Computed values

formula, space group, case, functional, result, expt.
Bi2Sb2SeTe5 (010) surface, "Cm, monoclinic", t_film = 4.3 Å, GGA-PBEsol, ionization energy 4.8 eV, -
Ga2AlAs2Sb, P3m1, "Si substituting for As (next to 3 Al and 1 Ga), 1 in 8", PET-OMat-S (machine-learned potential), substitution energy 1.3 eV, -
BaCu3Ga4, P4/mmm, "neutral Cu vacancy (8-fold site), 32-atom cell", GGA-PBE, mean outward shift of the defect site's first shell of neighbours -0.112 Å; largest shift of a host atom 0.112 Å, -
bcc Fe, Im-3m, "Ni substituting for Fe, 1 in 32", SevenNet-l3i5 (machine-learned potential), substitution energy -0.2 eV, -
rhombohedral Sb2Se3, -, -, PBE+D4, formation energy -0.3 eV per atom, "Sb2Se3 (Pnma): formation enthalpy = -30.5 kcal/mol (298 K, high-temperature calorimetry)"
AlN (11-20) surface, -, t_film = 11.0 Å, LAK, electron affinity 2.6 eV, "AlN (wurtzite, P63mc): electron affinity = 1.9 eV (298 K)"
GaAgO2 (110) surface, "I-42d, tetragonal", t_film = 5.4 Å, GGA-PBEsol, ionization energy 6.0 eV, -
Sb4SeS5, "P1, triclinic", "neutral point defect Se_Sb (site 2 of 4), simulation box of 30 atoms", PBE+D3(BJ), mean outward shift of the defect site's first shell of neighbours 0.029 Å; largest shift of a host atom 0.321 Å, -